{"formula": "Ca2H3AsO6", "sg": "P-62m", "xc": "DFT-PBEsol", "remark": "doubtful: two programs disagree under PBEsol", "frequency of the lowest Γ-point optical mode (negative values denote imaginary frequencies) [cm^-1]": -109.0, "mean electronic dielectric constant ε_∞": 4.548, "orientationally averaged refractive index in the long-wavelength limit": 2.133}
{"formula": "CoNi2Fe", "sg": "I-4m2", "xc": "PET-OMat-S (machine-learned potential)", "remark": "without LO-TO splitting", "highest Γ-point phonon frequency [cm^-1]": 262}
{"formula": "ordered Sc0.5Ga0.5N", "sg": "R-3m", "xc": "RPBE", "remark": "doubtful: it includes the strain energy of another functional's geometry", "configurational energy (P-3m1 ordering taken as zero) [meV atom⁻¹]": 9.045}
{"formula": "Be2RuPt", "sg": "P4/mmm", "case": "+1.2% shear strain between [100] and [001]", "xc": "DFT-PBEsol", "mean nearest-neighbour (NN) spacing [Å]": 2.389, "minimum first-shell distance around Be [Å]": 2.375, "first-shell Be bond distance (max.) [Å]": 2.907}
{"formula": "MgCdZn2O4", "sg": "P3m1", "case": "+1.5% (0001) biaxial strain", "xc": "DFT-PBEsol", "a-axis lattice constant [Å]": 3.366, "unit-cell edge length c [Å]": 10.65, "mass density [g cm⁻³]": 5.269, "mean nearest-neighbour (NN) spacing [Å]": 1.997, "minimum first-shell distance around Cd [Å]": 2.144, "first-shell Cd bond distance (max.) [Å]": 2.228}
{"formula": "TiFeO4", "sg": "C222", "xc": "DFT-PBEsol", "average DOS within approximately ±0.4 eV of the Fermi level [states/eV per atom]": 0.408, "highest spin magnetic moment among all atomic sites [μB]": 2.100}
{"formula": "CdSnSTe", "sg": "Amm2", "xc": "rev-vdW-DF2", "average DOS within approximately ±0.2 eV of the Fermi level [states/eV per atom]": 0.204, "mean magnitude of the group velocity on the Fermi surface [10⁵ m/s]": 4.658}
{"formula": "Bi5Sb3S12", "sg": "Pm", "xc": "PET-OMAD-S (machine-learned potential)", "frequency of the lowest Γ-point optical mode (negative values denote imaginary frequencies) [cm^-1]": 23.09}
{"formula": "Fe3Cu3Sn2", "sg": "P-6m2", "xc": "PW91", "electronic density of states at the Fermi level N(E_F) [states/eV per atom]": 0.439, "spin polarisation in the vicinity of the Fermi level [%]": -11.14, "highest spin magnetic moment among all atomic sites [μB]": 2.339}
{"formula": "NbMo3S8", "sg": "Pmm2", "xc": "r2SCAN+rVV10", "average DOS within approximately ±0.4 eV of the Fermi level [states/eV per atom]": 0.222}
{"formula": "aluminum nitride", "sg": "P-6m2", "xc": "DFT-PBEsol", "ΔE relative to the ZB phase [meV atom⁻¹]": 745.5}
{"formula": "thallium(I) bromide", "sg": "Pm-3m", "case": "cell parameters taken from TlCl", "xc": "DFT-PBEsol", "remark": "without LO-TO splitting", "highest Γ-point phonon frequency [cm^-1]": 70, "experimental value": "unstrained TlBr (CsCl type, Pm-3m): zone-centre TO phonon 5.6 meV (4 K)"}